* Li2ZnSi (lithium zinc silicide) [F-43m]: PBEsol bulk modulus 61 GPa
* InSbSnS [R3m]: PET-OMat-S (machine-learned potential) bulk modulus 26 GPa
* YScO2H2 [P-4m2]: PBEsol bulk modulus 145 GPa
* CsYIn2I4Br2 [P1]: MACE-MPA-0 (machine-learned potential) bulk modulus 8 GPa
* Ga4Al4TeSe7 [P3m1]: PET-MAD-S 1.6+D3(BJ) (machine-learned potential) bulk modulus 30 GPa
* BaCd2O3 (barium cadmium oxide) [P-3m1]: LDA bulk modulus 131 GPa
* Zr2ZnN (zirconium zinc nitride) [R-3m]: PBEsol bulk modulus 136 GPa
* ordered Al0.5Ga0.5VO4 [Cm]: PBEsol bulk modulus 164 GPa
* LaPdO4 (lanthanum palladium oxide) [P-1]: HSE06 bulk modulus 89 GPa
* Sr2SnPbBr8 (strontium tin lead bromide) [C2/m]: rVV10 bulk modulus 18 GPa
* BaBi2O6 (barium bismuth oxide) [P-31m]: r2SCAN bulk modulus 77 GPa
* Cd3HgZn2Se6 (cadmium mercury zinc selenide) [Cm]: PBEsol bulk modulus 55 GPa
* Li2BaSnTe2Se2 [Fmm2]: PET-OMat-S (machine-learned potential) bulk modulus 25 GPa
* LiAuPbTe2 (lithium gold lead telluride) [P2/c]: PBEsol bulk modulus 28 GPa
* tetragonal silicon disulfide [I-42d]: LDA bulk modulus 31 GPa
* LiCd2InTeSe3 [Cm]: PBEsol bulk modulus 38 GPa